{"formula": "S at the bcc Mo Σ5 (210)[001] symmetric tilt GB", "case": "most stable site, solute coverage of 1 atom per 0.89 nm²", "xc": "DFT-r2SCAN", "shortest S-Mo distance from the solute [Å]": 2.43, "Bader charge of the S solute [e]": -1.27, "Voronoi volume of the S solute [Å³]": 13.0}